collision-limit rate theory on CCSD(T)//ωB97X-D3(BJ) run on the gas-phase ligand exchange ZrCl4 + AlH3 → ZrHCl3 + AlH2Cl (remark: not checked against measurements; no saddle was found, and the real rate may be far lower) finished: log10 of an upper bound on the rate constant in cm³ molecule⁻¹ s⁻¹ (100 °C, high-pressure limit) = -13.3, log10 of an upper bound on the rate constant in cm³ molecule⁻¹ s⁻¹ (200 °C, high-pressure limit) = -12.1, log10 of an upper bound on the rate constant in cm³ molecule⁻¹ s⁻¹ (300 °C, high-pressure limit) = -11.3, log10 of an upper bound on the rate constant in cm³ molecule⁻¹ s⁻¹ (400 °C, high-pressure limit) = -10.8
HSE run on interstitial F in amorphous In-Ga oxide (In:Ga = 1:5), at a site where it rests at charge -1 as a fluoride ion, with F bonded to Ga at 1.95 Å, In at 2.28 Å, Fermi level at the conduction band minimum, against ½F2 (remark: a learned potential made the glass; not checked against measurements; one site in one model) finished: formation energy (charge -1) = -3.59 eV
r2SCAN+rVV10 run on Zr(NEtMe)4 adsorbed on amorphous Al2O3 with 7.2 OH per nm², molecular adsorption, coverage 0.45 nm⁻² (remark: one small patch, and a learned potential made the glass; the surface is metastable, as it has a lower form; at best metastable, as a reacted form is lower in r2SCAN+rVV10; a bond of the surface opens) finished: deformation energy of the surface = 1.29 eV, deformation energy of the adsorbate = 1.45 eV, interaction energy of the deformed adsorbate and surface = -4.64 eV, nonlocal dispersion term of the adsorption energy = -0.94 eV
r2SCAN+rVV10 run on β-Si3N4(0001) with 6.0 NH2 and 6.0 NH per nm², band of the antisymmetric C-H stretch of CH3 bonded to N (the lower in wavenumber of 2 such; 3 modes per cell) at the reacting site after the step N-H* + Hf(NMe2)4 → N-Hf(NMe2)3* + HNMe2, 1.5 nm² cell (remark: the product may have lower forms) finished: mean length of the stretching bonds = 1.104 Å, Cartesian force constant between the bond's two atoms (along the bond) = 26.5 eV/Å²
RPBE run on silicon vacancy on the silicon-terminated (021) face of C49-type HfSi₂, most stable of the surface-atom displacements tried in the original surface cell (remark: the same calculation in r2SCAN missed its lab check on pure metals' adatoms; uses lower magnetic states in which it wasn't relaxed) finished: migration barrier (along [100]) = 0.40 eV, activation energy of diffusion, formation plus migration (along [100], stoichiometric crystal at 300 °C) = 1.40 eV
BEEF-vdW on rescaled rev-vdW-DF2 geometries run on one Br atom filling a single Nb vacancy 3.3 Å beneath the Si-terminated (10-12) facet of NbSi₂, Br moves off-site on relaxation (remark: the same calculation in rev-vdW-DF2 missed its lab check on pure metals; a host atom moved far off its site; metastable, as a structure with a displaced host atom lies over 1 eV lower) finished: substitution energy (Br taken from gaseous HBr minus ½ H2, Nb returned to solid Nb) = 5.71 eV
GGA-PBEsol run on Ag-decorated bcc Mo Σ3(110) twist GB, areal solute density 1/0.84 nm⁻² (remark: only its sign in r2SCAN was checked against measurements) finished: Rice-Wang change in the work of separation per solute atom (negative if embrittling) (solute left where the cleavage finds it) = -1.27 eV
HSE06-D3(BJ)//r2SCAN+rVV10 run on amorphous SiO2 with 4.1 OH per nm², reaction O-H* + Ru(acac)3 → O-Ru(acac)2* + Hacac (Ru(acac)3 = tris(acetylacetonato)ruthenium) at a full inhibitor layer of (dimethylamino)trimethylsilane (bound by SiMe3(NMe2) + H* → SiC3H9* + C2H7N; 2.8 per nm²), 1.45 nm² cell (remark: not checked against measurements; crowded by its periodic images; from a constrained structure, not a true saddle; one patch of a glass that a learned potential made; the slab has a lower form) finished: activation barrier (from the adsorbed state) = 4.04 eV
CCSD(T)//ωB97X-D3(BJ) run on dissociation of CoCl₂ into CoCl and Cl in the gas phase (remark: not checked against measurements; spin-contaminated) finished: bond dissociation energy at 0 K = 4.43 eV
r²SCAN run on polar orthorhombic (Pca21) ZrO₂ with Ca on 3.12% of the cation sites and Ta on 6.25% of the cation sites, fully relaxed, single Zr₂₉Ta₂CaO₆₄ SQS finished: mean static permittivity (at fixed strain) = 26.2, static permittivity along the long axis a (at fixed strain) = 22.3, static permittivity along b (at fixed strain) = 28.8, static permittivity along the polar axis c (at fixed strain) = 27.6
r2SCAN ΔSCF on r2SCAN+rVV10 geometries run on bare W(110), Cl atom (bonded to 3 W of the surface; one of 3 alike) of reacted MoCl5 (split into Cl2Mo (on W) and 3 × Cl (on W)), coverage 0.88 per nm² (remark: its lab check passed, but had no case like this; other products may be lower) finished: core-level Cl 2p3/2 binding energy (from the Fermi level, calibrated to one measured line) = 199.45 eV
rev-vdW-DF2//r2SCAN+rVV10 run on otherwise H-covered Si(110), reaction SiH2Cl* + H* → SiH2* + HCl(g) (elimination from an adsorbed fragment; the group's Cl leaves with the other site's H) at two bonded surface atoms (Ge-SiH2Cl and Ge-H), 1.25 nm² cell (remark: not checked against measurements) finished: reaction energy (to the separated products, at the best site found) = 2.26 eV
RPBE//rev-vdW-DF2 run on cyclo[C(CH)CCHCHCH](ads) → CHCCHCHCHC(ads) on Pt(111) finished: activation barrier from the adsorbed reactant = 0.97 eV
LC-ωPBE-D3(BJ)/SMD//B3LYP-D4 run on aqueous cleavage of the Hf-O bond of Hf(OH)3-OAl(OH)2(H2O) (a cluster model of doped or mixed HfO2) by H2O2 (keeping its O-O bond), microsolvated by 3 extra waters, 1 mol/L etchant, metal binds the entering ligand first (remark: this method missed its lab check; includes the metal's uptake of water; the metal may hold too few waters; forms with a further bridge, which can be much lower, were left out) finished: Gibbs energy of the third intermediate relative to the separated reactants (with the bond whole and a new group other than water on the metal, 25 °C) = -82.1 kJ/mol, Gibbs energy of the fourth transition state relative to the separated reactants (Hf-O breaks, 25 °C) = -34.5 kJ/mol, Gibbs energy of the product complex relative to the separated reactants (25 °C) = -52.7 kJ/mol
RPBE run on O diffusion along the Σ9 (114)[1-10] symmetric tilt grain boundary in fcc Rh (remark: the same calculation in r2SCAN missed its lab check) finished: segregation energy from its most stable site in bulk Rh (negative if bound) = -1.13 eV
r2SCAN-D4//ωB97X-D3(BJ) run on the gas-phase ion-pair formation e⁻ + Rh(MeCp)(C2H4) → Rh(MeCp)⁻ + C2H4⁺ + e⁻ (remark: not checked against measurements) finished: thermochemical threshold energy at 0 K = 11.56 eV
harmonic transition-state theory on r2SCAN+rVV10//rev-vdW-DF2 run on reaction Ru(C2H5)Cp(CO)2* → Ru(CH3CH)Cp(CO)2* + H* on Ru(0001) precovered with 10.1 H per nm², slab cell with a surface area of 1.59 nm² (remark: the same calculation in rev-vdW-DF2 missed its lab check on clean surfaces' barriers; the search may have missed a lower arrangement of the layer; may be too fast, as any rise to the separated fragments isn't counted; further bonds break past the saddle) finished: log10 of the forward rate constant in s⁻¹ (200 °C) = 10.0, log10 of the forward rate constant in s⁻¹ (300 °C) = 10.4, log10 of the forward rate constant in s⁻¹ (400 °C) = 10.7, log10 of the reaction probability per collision from the gas (300 °C, if the layer doesn't block it) = 0.0
HSE run on hexagonal lanthanum oxide [P-3m1], Mn dopant on a La site, lowest-energy configuration for each charge state (remark: the supercell may bias an open shell's anisotropy; not checked against measurements) finished: change in formation energy at a hydrostatic volume change of -1.5% (charge 0) = -52 meV, change in formation energy at a hydrostatic volume change of +1.5% (charge 0) = 33 meV, change in formation energy at -2% biaxial strain in the (001) plane (charge 0) = -52 meV, change in formation energy at +2% biaxial strain in the (001) plane (charge 0) = -86 meV, change in formation energy at -1% strain under uniaxial stress along [100] in the most favourable orientation (charge 0) = -23 meV, change in formation energy at +1% strain under uniaxial stress along [100] in the most favourable orientation (charge 0) = -46 meV
r2SCAN-D4//ωB97X-D3(BJ) run on gas-phase dissociative ionization e⁻ + ZnEt(iBu) → ZnEt + iBu⁺ (rearranged) + 2 e⁻ (remark: not checked against measurements) finished: thermochemical threshold energy at 0 K = 9.16 eV
scalar-relativistic r2SCAN run on free pair of neutral magnesium and tungsten atoms, unrestricted formalism, lowest electronic state obtained finished: expectation value of S² (1.2 Å apart) = 2.16, expectation value of S² (1.3 Å apart) = 2.18, expectation value of S² (1.4 Å apart) = 2.21, expectation value of S² (1.5 Å apart) = 2.26, expectation value of S² (1.6 Å apart) = 2.29, expectation value of S² (1.8 Å apart) = 12.02
r²SCAN run on α-quartz germanium dioxide [P3₁21], Ru in an interstitial position (remark: this charge state isn't settled) finished: distance from the Ru atom to its nearest neighbour, O (charge +4) = 1.85 Å, distance from the Ru atom to its nearest neighbour, O (charge +3) = 1.92 Å
PBEsol ΔSCF on r2SCAN+rVV10 geometries run on clean TiN(100), surface Ti atom (bonded to 5 N, and to As of the adsorbate; 0.1 Å below the adsorbate-free surface's top heavy atom) beside intact adsorbed AsH3, surface coverage 0.86 nm⁻² (remark: its lab check passed, but had no case like this; its calibration, in a metal, may not carry over) finished: core-level Ti 2p3/2 binding energy (from the Fermi level, calibrated to one measured line) = 454.77 eV
HSE run on interstitial H near the interface of nitrided SiO2 on 4H-SiC(11-20), 3.8 Å into the 4H-SiC from interface 2, bonded to 1 C + 1 Si at charge +1, bonded to 3 Si at charge -1 (remark: one site in one model; shallow levels aren't counted) finished: stable charge with the Fermi level at the VBM of 4H-SiC = 1 e, stable charge with the Fermi level at the CBM of 4H-SiC = -1 e
rev-vdW-DF2 run on the reaction AlH(iPr-amd)* → Al(iPr-amd)* + H* on Al/Ni-terminated NiAl(110), iPr-amd: N,N'-diisopropylacetamidinate (remark: this method missed its lab check) finished: activation barrier from the adsorbed reactant = 0.11 eV
transition-state theory on r2SCAN+rVV10 run on amorphous HfO2 with 6.7 OH per nm², reaction O-H* + HfCl4 → O-HfCl3* + HCl at a full inhibitor layer of iodoethane (bound by EtI → C2H5* + I*; 1.7 per nm²), 1.19 nm² cell, gas at 10 Pa (remark: not checked against measurements; one patch of a glass that a learned potential made; with estimated vibrations) finished: log10 of the net rate per site in s⁻¹, ignoring competing reactions (150 °C) = -1.1, log10 of the net rate per site in s⁻¹, ignoring competing reactions (250 °C) = 1.6, log10 of the net rate per site in s⁻¹, ignoring competing reactions (350 °C) = 3.0
optB88-vdW//rev-vdW-DF2 run on elementary step SiH₂Cl* + * → SiH₂* + Cl* on Ni(111) (remark: not checked against measurements) finished: reaction energy (each species adsorbed separately) = -0.31 eV
r2SCAN ΔSCF on r2SCAN+rVV10 geometries run on silicon (100) surface in the 2×1 reconstruction with one hydrogen atom bonded to each dimer atom, F atom (in F4S, which has no bond to the surface; bonded to S; F-S 1.68 Å; one of 2 alike) of reacted SF6 (split into F4S (with no bond to the surface) and 2 × F (on Si)), surface coverage 0.85 nm⁻² (remark: its lab check passed, but had no case like this; other products may be lower; less sure, as electrons probably drifted into a level that the hole pulls down) finished: core-level F 1s binding energy (from the vacuum level of the adsorbate-free surface, calibrated to one measured line) = 690.53 eV
PW6B95-D3(BJ)//ωB97X-D3(BJ) run on the reactant complex of the gas-phase oxidative addition Ru(CO)3 + CH3CH2I → Ru(C2H5)I(CO)3, singlet (remark: not checked against measurements) finished: enthalpy at 298 K relative to the separated reactants = -113.7 kJ/mol
ωB97M-V/SMD//B3LYP-D4 run on first transition state in the aqueous cleavage of the Si-O bond of Si(OSiH3)2(OH)-OSiH3 (a cluster model of SiO2) by HF with acetic acid, 3 further explicit waters, etchant at 1 mol/L, its parts already together, associative path; at this point: Si-F forms and H transfer finished: Si-O Wiberg bond order (bond to the leaving group) = 0.62, intrinsic atomic orbital charge on the central Si = 1.90 e, intrinsic atomic orbital charge on the leaving O = -1.01 e, Si-F Wiberg bond order (forming bond) = 0.20
RPBE on rescaled rev-vdW-DF2 geometries run on N in place of one Ta atom 0.6 Å below the N-terminated ε-TaN(10-11) surface, N moves off-site on relaxation (remark: the same calculation in rev-vdW-DF2 missed its lab check on pure metals; metastable, as the impurity lies over 1 eV lower away from the site; reference state: metastable, as a structure with a displaced host atom lies over 1 eV lower) finished: segregation energy (from the like site 3.7 Å deep, negative if this site is favored) = -3.88 eV
GGA-PBEsol run on Al₃Lu [Pm-3m], Al-Lu divacancy (remark: not checked against measurements) finished: binding energy (positive if they attract) (Al vacancy and Lu vacancy) = -0.01 eV
ωB97X-D3(BJ) run on reactant complex of the gas-phase abstraction Ir(EtCp)(cod) + OH → Ir(cyclo[C(CHCH3)CHCHCHCH])(cod) + H2O, doublet; cod: 1,5-cyclooctadiene finished: C-H distance (bond that the reaction breaks) = 1.10 Å, C-H Mayer bond order (bond that the reaction breaks) = 0.94, O-H distance (bond that the reaction forms) = 4.24 Å, O-H Mayer bond order (bond that the reaction forms) = 0.00